the aqueous cleavage of the Ge-Ge bond of Ge(GeH3)(OH)2-GeH3 (a cluster model of germanium) by water, 2 further explicit waters, in pure water, direct path with no adduct by ωB97M-V/C-PCM//B3LYP-D4 (remark: this method missed its lab check) → complexation free energy at 25 °C (reactant complex minus separated reactants) 16.8 kJ mol⁻¹, free-energy barrier from the infinitely separated reactants to the first TS at 25 °C (Ge–O bond formation, Ge–Ge bond rupture and H transfer) 149.4 kJ mol⁻¹, intermediate free energy referenced to the free reactants (bond broken, entering group bonded to the centre, 25 °C) 141.3 kJ mol⁻¹, ΔG(separated reactants → product complex) at 25 °C 12.6 kJ mol⁻¹
monoclinic ZrO2, nitrogen substitutional on oxygen complexed with a gallium substitutional on zirconium, charge +3, spin 1/2, on the O site with 3 Zr at a mean 2.09 Å, about C1 symmetry, nucleus: Zr with 7 O at 2.03 to 2.43 Å, 3.44 Å from the atom with the most spin by r²SCAN on HSE06 geometries (remark: the isotropic part is numerically unsure by about 3 MHz; the isotropic part lacks core polarization; in a test radical the isotropic part was over 25% off the all-electron value) → a_iso(⁹¹Zr) -3.70 MHz
wurtzite Al0.67Sc0.33N(0001) film sandwiched between Ti-terminated TiN(111) electrodes under short-circuit conditions, 8 cation planes thick, ordered alloy with zigzag chains of the rarer cation, rock-salt TiN strained to fit the film, abrupt single-domain model, polarized from bottom to top, with one N vacancy in the layer of cation plane 2 from the bottom, one per 55 Å², neutral cell, planes counted from the interface that the polarization points away from by r²SCAN+rVV10 (remark: not checked against measurements; the electrode is strained by up to 5.6%) → out-of-plane polar cation–anion displacement in cation layer 7 0.54 Å, out-of-plane polar cation–anion displacement in cation layer 8 0.58 Å
Zr-doped layered hexagonal Al0.75Sc0.25N with charge-compensating cation vacancies (Zr on 6.25%, vacancies on 2.08% of cation sites), layers held flat, +3% biaxial strain relative to the wurtzite phase's (0001) plane, one Al32Sc12Zr3N48 SQS cell by r²SCAN+rVV10 → mean Bader charge on Al atoms 2.51 e, mean Bader charge on Sc atoms 1.88 e, mean Bader charge on Zr atoms 2.31 e, mean Bader charge on N atoms -2.29 e
hydroxylated α-Al2O3(0001), with 15.3 bridging OH per nm², C atom (in a molecule with no bond to the surface; bonded to 3 H and C) of intact adsorbed BuPO3H2, coverage 0.73 per nm² by PBEsol ΔSCF on r²SCAN+rVV10 geometries (remark: not checked against measurements) → core-level C 1s binding-energy shift (relative to C bonded to 3 H and C in gaseous BuPO3H2) -0.85 eV
adsorbate-free monoclinic HfO2(-111), one impact of a neutral 25 eV Kr atom, incident normal to the surface, aimed at a point 0.1 Å from the highest Hf atom, on a line 1.69 Å from O at the top and 0.10 Å from Hf 0.9 Å under the top, slab at 0 K by r²SCAN molecular dynamics (remark: the total energy wasn't well conserved; one trajectory, not a mean) → kinetic energy of the remaining atoms at the end of the simulation (625 fs) 4.96 eV, change in potential energy ΔU at the end of the trajectory, t = 625 fs 5.69 eV, dissipated energy E_diss from damping that mimics the surrounding solid (end of run, 625 fs) 9.76 eV
the aqueous cleavage of the Zr-O bond of Zr(OH)3-OZr(OH)3 (a cluster model of ZrO2) by HF, 6 further explicit waters, etchant at 1 mol/L, a path on which the metal first binds the new group by LC-ωPBE-D3(BJ)/SMD//B3LYP-D4 (remark: this method missed its lab check; the change with temperature is unreliable; the vibrations don't confirm a saddle; the metal has fewer neighbors than in many solids, so may react far more easily than its film; the metal may hold too few waters; ωB97M-V's barriers on metals are below measured ones; forms with a further bridge, which can be much lower, were left out) → log10 of the per-bond transition state theory rate in s⁻¹ at 80 °C in 1 M etchant 6.0
F at the coincidence interface of Cu(001) with TiN(001), one solute atom per 0.83 nm², matched at 13:9 surface cells, rotated by 33.7°, TiN strained by 1.5% and 1.5% by r2SCAN (remark: this method missed its lab check; an idealized interface, with no sites tried inside the TiN) → Rice-Wang change in work of separation per solute atom, solute on the TiN fracture surface (negative if embrittling) -1.69 eV, change in interfacial work of separation ΔW_sep per area, solute on the TiN side after fracture -0.33 J m-2
initially bare Al(100), then modified (added F: 12.6 per nm²), recoil ejection of F from the surface, kick along the outward normal to the F atom, which has 2 F-Al bonds to the surface and is outermost, 1.27 nm² cell at 0 K, one trajectory after a recoil of 9.717 eV by r²SCAN molecular dynamics (remark: the fragment may still share charge with the slab where its flight was stopped) → maximum restoring force on the F atom 4.36 eV/Å, fluorine height increase Δh at peak force 0.63 Å, emission angle with respect to the normal at the moment the fluorine escapes the surface 0 °, parallel kinetic energy E∥ of F on clearing the surface 0.00 eV, kinetic energy Ek of the slab as the fluorine atom comes free of the surface 0.83 eV, largest displacement of any substrate atom when the fluorine atom breaks free of the surface 0.59 Å
NaCl in Fm-3m, no. 225, cleavage fracture on (210) planes, stepped cut, 5.60 × 12.52 Å cell by HSE06 on r²SCAN geometries (remark: not checked against measurements) → relaxed W_sep (two-surface total, lowest-energy r2SCAN geometry found) 0.451 J m-2
polar orthorhombic (Pca21) Hf0.25Zr0.75O2 with Y on 12.5% of the cation sites and compensating vacancies on 3.12% of the O sites, stress-free, one quasi-random Zr21Hf7Y4O62 cell, uniform polarization reversal through the tetragonal structure by r²SCAN+rVV10 (remark: a more distorted form of the stress-free polar phase is lower) → mean anion displacement relative to the cations 0.430 Å, Z* of an anion averaged over its travel -2.00 e
wurtzite AlN in P63mc, no. 186, aluminum vacancy complexed with a zinc substitutional on aluminum, charge -1, spin 3/2, about Cs symmetry, nucleus: N with 3 Al at 1.86 to 1.89 Å, 3.49 Å from the atom with the most spin, mean of 2 alike by r²SCAN on HSE06 geometries (remark: in a test radical the isotropic part was over 25% off the all-electron value) → isotropic part of the nitrogen-14 hyperfine tensor 16.4 MHz, dipolar hyperfine coupling T of ¹⁴N (A∥ = A_iso + 2T) 11.2 MHz
beta-Ga2O3 in C2/m, Tc on Ga's site, charge +2, spin 1, on the Ga site with 6 O at a mean 2.00 Å, about C1 symmetry, nucleus: Ga with 4 O at 1.82 to 1.87 Å, 3.39 Å from the atom with the most spin by DD-PBE0 on HSE06 geometries (remark: the isotropic part lacks core polarization) → isotropic hyperfine parameter a(⁶⁹Ga) 19.8 MHz, b(⁶⁹Ga) (axial hf term, A∥ = a + 2b) 1.96 MHz
wet-chemical Ge-H bond oxidation by aqueous H2O2 in a Ge(SiH3)(OH)2-H cluster representing SiGe, with 3 extra water molecules treated explicitly, 1 mol L⁻¹ etchant, oxidation via a multistep mechanism by LC-ωPBE-D3(BJ)/SMD//B3LYP-D4 (remark: this method missed its lab check; ωB97M-V's barriers for Ge and SiGe are far above those from measured etch rates) → Gibbs free energy barrier at 25 °C (largest rise from the reactants or any preceding minimum) 170.2 kJ mol⁻¹, log10 of the per-bond transition state theory rate in s⁻¹ at 25 °C in 1 M etchant -17.0
Ge in Fd-3m, no. 227, ordered C-for-Ge substitution (1 per 16 Ge sites), F-43m Ge15C cell, zero net charge, [111] tensile loading, transverse and shear stresses relaxed by HSE06 on r²SCAN geometries (remark: not checked against measurements; a rough estimate, from a coarse k-mesh; earlier instabilities weren't tested) → ideal tensile strength estimated at the r2SCAN peak strain 12.8 GPa
NiSi in Pnma, no. 62, cleavage fracture on (110) planes, MnP prototype, b < a < c, corrugated fracture plane whose two sides interlock by 0.40 Å, Si outermost on each face by r²SCAN+rVV10 on r²SCAN geometries (remark: not checked against measurements; this cut was chosen for its relaxed work, and a flat one may break fewer bonds) → unrelaxed cleavage energy (total for both faces) 5.25 J m-2, σ_max of the rigid traction–separation curve (estimated at the r²SCAN peak position) 30.1 GPa
amorphous In-Zn-O with In:Zn = 1:5, O atom (of a hydroxyl; neighbours Zn at 2.07 Å (which has 4 O), In at 2.15 Å (5 O), In at 2.35 Å (6 O); H at 0.995 Å; 0.99 Å from the defect) at an O vacancy holding two H (charge +2; as one H on metal and a hydroxyl; the missing O was bonded to 2 In and 2 Zn; nearest metals Zn at 1.8 Å, In at 2.4 Å, In at 2.4 Å, Zn at 2.8 Å and Zn at 3.6 Å) by HSE06 on r²SCAN geometries (remark: such values missed their lab check; a learned potential made the glass) → ¹⁷O quadrupole coupling constant (C_Q) -4.45 MHz, EFG tensor asymmetry 0.74
amorphous In-Zn-O with In:Zn = 2:1, In atom (bonded to 5 O; 3.93 Å from the defect) at interstitial H (charge -1; as a hydroxyl; nearest metals In at 2.4 Å, In at 2.6 Å, Zn at 2.7 Å, Zn at 2.7 Å and In at 2.8 Å) by r2SCAN (remark: such values missed their lab check, which had only other elements; a learned potential made the glass; it may ionize in a larger cell; metals trap two of the electrons, and in HSE06 such forms are almost never as stable as charge +1) → ¹¹⁵In NQCC (C_Q) 188 MHz, EFG tensor asymmetry 0.82
c-Si, bismuth at a substitutional site complexed with gold at a substitutional site, charge -1, spin 1/2, about C1 symmetry, nucleus: Bi with 3 Si at 2.62 Å and 1 Au at 2.78 Å, part of the defect, 3.81 Å from the atom with the most spin by r²SCAN on HSE06 geometries (remark: the isotropic part lacks core polarization) → ²⁰⁹Bi isotropic hyperfine coupling constant A_iso -82.8 MHz, anisotropic ²⁰⁹Bi hyperfine constant b (A∥ = a + 2b) -2.26 MHz
SiH3CH3* on Si-terminated C54-TiSi2(111) precovered by Cl* at 10.3 nm⁻², in-plane cell area 1.36 nm² by rev-vdW-DF2 (remark: the surface itself rearranges; the layer rearranges into a lower form than its reference; may include a further rebuilding of the surface) → internal C-H bond length of the adsorbate 1.10 Å, internal C-Si bond length of the adsorbate 1.88 Å, longest Si–H bond in the adsorbed species 1.50 Å
dangling bond on a Si atom bonded to three Si, with added O, near the interface of nitrided SiO2 on Si(001), z = 1.4 Å into Si, with z = 0 at interface 1 by HSE06 (remark: one site in one model; shallow levels aren't counted; a lower structure may be missing; the passivant also bonds to other atoms; the defect moves or rebonds away from this site) → equilibrium charge state at EF = E_VBM of Si 1 e, thermodynamically stable charge state for EF at the Si CBM -1 e
clean InAs(001)-(2×4)β2, reaction HCl(g) → Cl* + H* (dissociative adsorption) at the two atoms of one dimer (bare As and bare As), top dimer, 2.96 nm² surface cell by transition-state theory on r²SCAN+rVV10 (remark: this method missed its lab check on barriers) → common logarithm of the barrier-crossing frequency per free site, in s⁻¹, from the gas at 1 Torr and 400 °C -2.0, common logarithm of the barrier-crossing frequency per free site, in s⁻¹, from the gas at 1 Torr and 550 °C -1.0, common logarithm of the barrier-crossing frequency per free site, in s⁻¹, from the gas at 1 Torr and 700 °C -0.3, log₁₀ of the first-order rate constant for reaction from the adsorbed state, in s⁻¹, at 400 °C 4.6, log₁₀ of the first-order rate constant for reaction from the adsorbed state, in s⁻¹, at 550 °C 6.0, log₁₀ of the first-order rate constant for reaction from the adsorbed state, in s⁻¹, at 700 °C 6.9
sinoite (Si2N2O), interstitial carbon (C_i) diffusion, path: the lowest for long-range travel, charge 0 by HSE06 (remark: a rival form or path lies close; a doubtful electronic state; not checked against measurements) → volume of migration, defined as +∂Em/∂p 2.9 Å³, rate of change of the diffusion barrier with equibiaxial tensile strain in the (001) plane -25 meV/%, dE_m/dε (uniaxial stress ∥ [100], tensile ε > 0) -4 meV/%
surface-fluorinated monoclinic HfO2(-111) (F coverage: 18.3 atoms/nm²), reaction Hf* + 4 F* + THF(g) → Hf vacancy + HfF4(THF)(g) at a top Hf atom (originally bonded to 6 F; already out on the surface, 6.3 Å from its lattice site), restructured surface, 1.31 nm² supercell by rev-vdW-DF2//r²SCAN+rVV10 (remark: not checked against measurements; the surface has many rebuilt forms, and lower ones may exist; the surface is metastable, as it has a lower form) → overall reaction energy per removed atom 1.09 eV
chlorine adatom on Si-terminated NiSi2(111) bearing 5.2 preadsorbed chlorine atoms per square nanometre, in-plane cell area 1.15 nm² by rev-vdW-DF2 (remark: this method missed its lab check on clean surfaces) → chemisorption or physisorption energy (negative if bound) -3.33 eV, coverage-induced change in adsorption energy from the clean surface (positive if weaker) 0.25 eV
α-quartz SiO2 in P3221, interstitial F, net spin 1 μB at charge 0 and 0 μB at charge -1 by DD-r²SCAN (remark: such values missed their lab check) → vertical emission energy for radiative capture of an electron by the defect in charge state 0 4.01 eV, E_opt (vertical), electron photoionization to the conduction band from charge -1 8.62 eV, vertical luminescence energy for valence-band hole capture, initial defect charge -1 1.96 eV, E_abs for hole photoemission to the valence band from q = 0 (vertical) 6.57 eV
gaseous YCl2(NMe3), name: dichloro(trimethylamine)yttrium by ωB97M-V//ωB97X-D3(BJ) (remark: not checked against measurements) → first adiabatic ionization energy 5.29 eV
amorphous In-Zn-O with In:Zn = 1:1, In atom (bonded to 6 O at 2.13 to 2.32 Å), quenched structure 6, no defects by LAK on r²SCAN geometries (remark: such values missed their lab check, which had only other elements; a learned potential made the glass) → ¹¹⁵In NQCC (C_Q) 211 MHz
amorphous phase of In-Ga-Zn-O with 4:1:1 cation stoichiometry, O atom (bonded to 3 In and 1 Ga; 2.46 Å from the defect) at an O vacancy with one H 3.7 Å away (charge -1; as H on metal; the missing O was bonded to 4 In; the metals nearest to the vacant site are Ga at 1.7 Å, In at 1.7 Å, In at 1.8 Å, In at 3.2 Å and Zn at 3.6 Å) by LAK on r²SCAN geometries (remark: such values missed their lab check; a learned potential made the glass; it may ionize in a larger cell; metals trap two of the electrons, and in HSE06 such forms are almost never as stable as charge +1) → ¹⁷O quadrupole coupling constant (C_Q) 4.24 MHz
2H-MoSe2 in P63/mmc, no. 194, iron interstitial defect by HSE06 (remark: a lower state may be missing; this method missed its lab check on levels) → ZPL of the conduction-band-to-defect transition (initial charge state +2) 0.94 eV, Franck-Condon shift dFC for capture of an electron by a center of charge +2 0.02 eV, PL peak position for radiative electron capture by the +2 charge state 0.92 eV, full width at half maximum of the emission band at 300 K for electron capture at charge +2 0.07 eV
aqueous conversion of [Y(HSO4)(H2O)8]²⁺ (tricapped trigonal prismatic, singlet, ligand bound by 1 sulfuryl O, protonated at sulfuryl O) to [Y(HSO4)(H2O)6]²⁺ (dodecahedral, singlet, ligand bound by 2 sulfuryl O, protonated at sulfuryl O), balanced by liquid water; ligand, in any protonation state: sulfate by ωB97M-V/SMD//B3LYP-D4 with no outer waters (remark: not checked against measurements) → standard Gibbs energy change at 25 °C -3.7 kJ mol⁻¹
a-Al2O3/β-Ga2O3(-201), O atom (bonded to 3 Al at 1.76 to 1.84 Å; 2.4 Å from the defect's centre; 1.0 Å into the amorphous Al2O3 from the interface) at an O vacancy (charge 0; 1.9 Å into the amorphous Al2O3 from the interface) in a stack by PBEsol ΔSCF on HSE06 geometries (remark: atoms' shifts narrowly missed their lab check; one small model of the interface; the glass has partly ordered; includes this model's interface dipole) → O 1s binding-energy shift (ΔEB) with respect to the average line in the β-Ga2O3 without the defect -0.37 eV, initial-state part of the O 1s shift (relative to the mean line inside the β-Ga2O3 without the defect) -1.05 eV, final-state (screening) part of the O 1s shift (relative to the mean line inside the β-Ga2O3 without the defect) 0.68 eV